Calculated properties

TiN(111) with a complete NH monolayer at the would-be N positions, O atom (bonded to Ru, and to Ti of the surface; one of 2 alike) of intact adsorbed RuO4, coverage 1.08 per nm² by r2SCAN ΔSCF on r2SCAN+rVV10 geometries (remark: not checked against measurements; an idealized termination; a bond of the surface opens) → ΔBE(O 1s) vs. O bonded to Ru in RuO4(g) (adsorbate-free surface work function Φ added) -7.28 eV, O 1s BE shift, initial-state part (adsorbate-free surface WF added, reference: O bonded to Ru in gas-phase RuO4) -4.48 eV, O 1s BE shift due to final-state effects, referenced to O bound to Ru in RuO4 vapor (WF of the adsorbate-free surface added to the BE) -2.80 eV
amorphous indium gallium zinc oxide with an atomic ratio of In:Ga:Zn = 1:2:1, O atom (neighbours Ga at 1.82 Å (which has 4 O), Ga at 1.87 Å (4 O), In at 2.27 Å (6 O); 2.66 Å from the defect) at an O vacancy (charge +2; the missing O was bonded to 2 Ga and 1 Zn; nearest metals Ga at 2.5 Å, Zn at 2.7 Å, Ga at 2.7 Å, Ga at 2.9 Å and Ga at 3.1 Å) by r2SCAN ΔSCF (remark: not checked against measurements; a learned potential made the glass; without the cell's charged background, about 0.2 eV higher per unit of positive charge) → O 1s core-level shift (CLS) from the mean O binding energy in the pristine film 0.53 eV
amorphous indium gallium zinc oxide with an atomic ratio of In:Ga:Zn = 5:1:3, hydroxyl's O at an O vacancy holding two H (charge +2) by LAK ΔSCF on r2SCAN geometries (remark: a learned potential made the glass; without the cell's charged background, about 0.2 eV higher per unit of positive charge; some sites include a lasting rearrangement of the glass) → mean shift in O 1s core-electron binding energy (ΔCEBE) across 6 sites, measured from the oxygen average in the defect-free film 1.54 eV, lowest O 1s core-level shift among 6 sites, relative to the mean O 1s binding energy of the defect-free film 1.10 eV, maximum ΔE_B(O 1s) over 6 sites, referenced to the mean for O in the defect-free film 1.81 eV, mean O 1s core-level binding-energy shift over the 3 sites bonded to 3 In (relative to the O mean in the defect-free film) 1.39 eV, mean O 1s binding-energy shift of the 3 sites coordinated by 1 In and 2 Zn, referenced to the mean for O in the defect-free film 1.70 eV
pristine Mo(110), O atom (bonded to C, and to 2 Mo of the surface) of intact adsorbed HCHO, coverage 0.89 per nm² by RPBE ΔSCF on r2SCAN+rVV10 geometries (remark: not checked against measurements) → ΔBE(O 1s) vs. O bonded to C in HCHO(g) (adsorbate-free surface work function Φ added) -3.76 eV
beta-Si3N4 (P63/m), Hf on Si's site next to interstitial O, charge 0, atom: O with 1 N at 1.49 Å and 1 Hf at 2.03 Å, part of the defect by r2SCAN ΔSCF (remark: such values missed their lab check) → ΔE_B(O 1s) relative to O_N (q = +1) -2.65 eV, initial-state contribution to the O 1s core-level shift relative to substitutional O on the N site in charge state +1 -2.24 eV, final-state relaxation contribution to the O 1s BE shift (reference: O on the N sublattice at charge +1) -0.41 eV
hydroxylated (-111) surface of monoclinic HfO2 (2.3 terminal OH/nm², 2.3 bridging OH/nm², 2.3 H2O/nm²), O atom (bonded to H and C, and to Hf of the surface; donating an H bond to O) of intact adsorbed iPrOH, coverage 0.76 per nm² by PBEsol ΔSCF on r2SCAN+rVV10 geometries (remark: not checked against measurements) → O 1s XPS binding-energy shift w.r.t. O bonded to H and C in gas-phase (CH3)2CHOH -0.55 eV
Al2O3 on InP(001) with In termination, O atom (bonded to 2 Al at 1.76 Å and 1 In at 2.15 Å; 4.3 Å from the defect's centre; 1.3 Å into the amorphous Al2O3 from the interface) at an In dangling bond (backed by two P and one O) (charge 0; spin moment 1 μB; 0.4 Å into the InP from the interface) in a stack by r2SCAN ΔSCF on HSE06 geometries (remark: atoms' shifts narrowly missed their lab check; one small model of the interface; the mean of any spin-split line) → O 1s binding energy shift relative to the average inside the defect-free amorphous Al2O3 -0.27 eV
a-ZrO2 on a-SiO2, O atom (bonded to 3 Zr at 2.06 to 2.13 Å; 2.6 Å from the defect's centre; 2.1 Å into the amorphous ZrO2 from the interface) at interstitial H (charge -1; 0.4 Å into the amorphous SiO2 from the interface) in a stack by HSE06 ΔSCF (remark: atoms' shifts narrowly missed their lab check; one small model of the interface; includes a wider rearrangement of the stack) → O 1s binding energy shift relative to the average inside the defect-free amorphous ZrO2 0.04 eV